DFT results

| Crystal | Symmetry | Functional | Remark | top zone-centre optical mode [cm⁻¹] |
|---|---|---|---|---|
| Au1 Ga1 O2 | No. 194 | PET-OMAD-S (machine-learned potential) | without LO-TO splitting | 683 |